According to r2SCAN, beta-AlGaO3 has a mass density of 4.781 g/cm3, a mean nearest-neighbour distance of 1.802 Å, an a of 12.11 Å, a lattice parameter b of 2.990 Å, a length of lattice vector c of 5.709 Å and a β (conventional cell) of 103.5 degrees.
At the r2SCAN level, CuAl4Si (copper aluminum silicide) (I41/amd) shows a mass density of 3.284 g/cm3, a mean nearest-neighbour distance of 2.507 Å, an a of 5.889 Å, a length of lattice vector c of 11.64 Å and an average Cu-site bond length (8 nearest neighbors) of 2.489 Å.
At the PBEsol level, Hf2TiAlC4 (Pmmm) shows a mass density of 8.895 g/cm3, a mean nearest-neighbour distance of 2.211 Å, an a of 3.175 Å, a lattice parameter b of 4.425 Å, a length of lattice vector c of 6.377 Å and an average Ti-site bond length (6 nearest neighbors) of 2.209 Å.
According to r2SCAN, BaAuCuGe2 (I-4m2) has a mass density of 8.387 g/cm3, a mean nearest-neighbour distance of 2.774 Å, an a of 4.508 Å, a length of lattice vector c of 10.58 Å and an average Cu-site bond length (4 nearest neighbors) of 2.602 Å.
According to PBEsol, Pb7Si3 (lead silicide) (R3m) has a mass density of 7.701 g/cm3, a mean nearest-neighbour distance of 2.761 Å, an a of 4.211 Å, a length of lattice vector c of 64.65 Å and an average Pb-site bond length (4 nearest neighbors) of 2.977 Å.
At the r2SCAN level, LuAlO3 (lutetium aluminum oxide) (P21/m) shows a mass density of 6.550 g/cm3, a mean nearest-neighbour distance of 1.904 Å, an a of 5.372 Å, a lattice parameter b of 3.377 Å, a length of lattice vector c of 7.317 Å and a β (conventional cell) of 107.3 degrees. Experimentally, LuAlO3 (perovskite, Pnma) has a density of 8.34 g/cm³ (single crystal).
According to r2SCAN, RhAl5 intermetallic (P4/mmm) has a mass density of 4.326 g/cm3, a mean nearest-neighbour distance of 2.704 Å, an a of 2.848 Å, a length of lattice vector c of 11.25 Å and an average Rh-site bond length (12 nearest neighbors) of 2.664 Å.
At the r²SCAN+D3(BJ) level, SnSe2 (P63/mmc) shows a mass density of 6.151 g/cm3, a mean nearest-neighbour distance of 2.779 Å, an a of 3.796 Å, a length of lattice vector c of 11.97 Å and a minimum Sn–neighbor distance d_min of 2.779 Å. When SnSe2 (trigonal, P-3m1) is measured, the density is 6.01 g/cm³.
At the PBEsol level, LaBr2Cl (Cmcm) shows a mass density of 4.556 g/cm3, a mean nearest-neighbour distance of 2.916 Å, an a of 4.145 Å, a lattice parameter b of 12.93 Å, a length of lattice vector c of 9.089 Å and a mean Cl–neighbor distance (2 nearest neighbors) of 2.774 Å.
At the r2SCAN level, MgCu2GeTe3Se (Cm) shows a mass density of 5.293 g/cm3, a mean nearest-neighbour distance of 2.504 Å, an a of 8.565 Å, a lattice parameter b of 8.570 Å, a length of lattice vector c of 7.228 Å and a β (conventional cell) of 125.8 degrees.
According to r2SCAN, Zn2Si (zinc silicide) (R-3m) has a mass density of 5.444 g/cm3, a mean nearest-neighbour distance of 2.549 Å, an a of 4.509 Å, a length of lattice vector c of 16.51 Å and an average distance from the Zn site to its first coordination shell of 2.958 Å.
At the r2SCAN level, Sr5MgSeS5 (Cm) shows a mass density of 3.668 g/cm3, a mean nearest-neighbour distance of 2.877 Å, an a of 7.292 Å, a lattice parameter b of 12.67 Å, a length of lattice vector c of 7.279 Å and a β (conventional cell) of 109.2 degrees.